| compound | symmetry | case | theory | density of states within about 0.2 eV of the Fermi level [states/eV per atom] | energy relative to the unstrained cell [meV/atom] | uniaxial stress, positive in tension [GPa] |
|---|---|---|---|---|---|---|
| Cu4 Si1 | I4/m, no. 87 | +2.25% uniaxial strain along [001] | OFR2 | 0.266 | 2.099 | 2.764 |